DFT results

ScBP₂ (I4̄2d)
functional: DFT (r2SCAN)
crystal density: 3.20 g/cm^3
formation energy with respect to competing phases: 451 meV atom⁻¹
energy of cohesion: 4.88 eV/atom
DOS(EF): 0.25 per eV per atom

Zn₃AlAs₃ (C222₁)
functional: r²SCAN+rVV10
crystal density: 5.17 g/cm^3
formation energy with respect to competing phases: 58 meV atom⁻¹
energy of cohesion: 2.83 eV/atom

MnTe (F-43m)
functional: DFT (r2SCAN)
crystal density: 4.83 g/cm^3
formation energy with respect to competing phases: 21 meV atom⁻¹
energy of cohesion: 3.34 eV/atom
measured: MnTe (P63/mmc): cohesive energy 585 kJ/mol (heats of formation); MnTe (hexagonal, P63/mmc): density 6 g/cm³ (298 K)

SrNbVO6 (P21212)
functional: DFT (r2SCAN)
crystal density: 4.38 g/cm^3
formation energy with respect to competing phases: 1 meV atom⁻¹
energy of cohesion: 6.31 eV/atom

Fe₃H (I4/mmm)
functional: DFT (r2SCAN)
crystal density: 7.49 g/cm^3
formation energy with respect to competing phases: 39 meV atom⁻¹
energy of cohesion: 4.04 eV/atom
DOS(EF): 0.37 per eV per atom

Sn₂Ge₂Sb₅ (P3̄m1)
functional: r²SCAN+rVV10
crystal density: 6.07 g/cm^3
formation energy with respect to competing phases: 47 meV atom⁻¹
energy of cohesion: 3.19 eV/atom
DOS(EF): 0.13 per eV per atom

SiTeSe (P2₁/c)
functional: r²SCAN+rVV10
crystal density: 4.24 g/cm^3
energy of cohesion: 3.63 eV/atom

CaV₂S₃ (R3̄c)
functional: DFT (r2SCAN)
crystal density: 3.63 g/cm^3
formation energy with respect to competing phases: 136 meV atom⁻¹
energy of cohesion: 4.94 eV/atom